Computed values

a mean-field microkinetic model on rev-vdW-DF2 (worse than guessing on published processes) gives thermal ALD of Ni2Si on Ni-terminated δ-Ni2Si(100) (axes b < a < c) from Ni(iPr-amd)2, then SiH3Cl (doses: 10 Pa for 2 s then 100 Pa for 10 s, with 5 s purges, iPr-amd: N,N'-diisopropylacetamidinate) (remark: this model missed its lab check; growth from the precursor alone may be false; the model has no sink for the precursor's carbon, so any that stays limits growth; saturation is unsure, as dense layers rebuild the surface; unlimited, CVD-like growth from an endless supply of gas, off the film's composition, with solid C favoured; the amount may depend on the film's assumed reach) a net Ni deposition per ALD cycle at 300 °C of 100 atoms/nm² and a net Si deposition per ALD cycle at 300 °C of 200 atoms/nm². a mean-field microkinetic model on optB88-vdW//rev-vdW-DF2 (worse than guessing on published processes) predicts that thermal ALD of NiSi on Ni/Si-terminated NiSi(111) from Ni(Me-amd)2, then Si2H6 (doses: 10 Pa for 2 s then 100 Pa for 10 s, with 5 s purges, Me-amd: N,N'-dimethylacetamidinate) (remark: this model missed its lab check; growth from the precursor alone may be false; the precursor already loosens a ligand as it lands; the model has no sink for the precursor's carbon, so any that stays limits growth; saturation is unsure, as dense layers rebuild the surface; unlimited, CVD-like growth from an endless supply of gas, off the film's composition, with solid C favoured; the amount may depend on the film's assumed reach) has a net Ni deposition per ALD cycle at 300 °C of 59 atoms/nm² and a net Si deposition per ALD cycle at 300 °C of 120 atoms/nm². a mean-field microkinetic model on r2SCAN+rVV10//rev-vdW-DF2 (worse than guessing on published processes) predicts that the NiCp2/purge/SiH₂I₂/purge sequence for thermal NiSi₂ ALD on NiSi₂(111) with Si termination (doses: 10 Pa for 2 s then 100 Pa for 10 s, with 5 s purges) (remark: this model missed its lab check; growth from the precursor alone may be false; the model has no sink for the precursor's carbon, so any that stays limits growth; some by-products' volatility is assumed; self-limited growth, off the film's composition, with solid C favoured; not yet steady) has a net Ni deposition per ALD cycle at 400 °C of 0.66 atoms/nm² and a net Si deposition per ALD cycle at 400 °C of 0.73 atoms/nm².